First-principles data

| Crystal | System | Method | Remark | 1σ spread over 34 sites of the initial-state O 1s core-level shift, site-averaged over O atoms within 4 Å of the defect, relative to those atoms without the defect [eV] |
|---|---|---|---|---|
| amorphous ternary oxide containing indium and zinc in a mole ratio of 5 to 1 | O vacancy (charge +2) | DFT-r2SCAN | not checked against measurements; a learned potential made the glass; with the core hole its sign may differ; some sites aren't minima in HSE06; some sites include a lasting rearrangement of the glass | 0.13 |